Calculated properties

formula	case	method	remark	ΔE_FS of an interstitial solute, bulk NiSi₂ site to NiSi₂ fracture surface (negative if bound) [eV]
F interstitial at the Si-terminated NiSi₂(111)–N-terminated TiN(111) coincidence interphase boundary	A = 0.88 nm² per solute, coincidence lattice of 7:12 surface meshes, azimuthal rotation 10.9°, TiN strained by -2.8% and -2.8%	r²SCAN	not checked against measurements; an idealized interface, with no sites tried inside the TiN; the fracture surfaces are metastable; the conductor would break within itself first	-4.53